Simulation summary

rhombohedral FeSnPb₂O₆ in R3, rhombohedral
functional: DFT (LDA)
remark: doubtful: it relaxed to a cell whose proportions differ from the given one's by over 8%
atomic volume: 14.0 Å^3/atom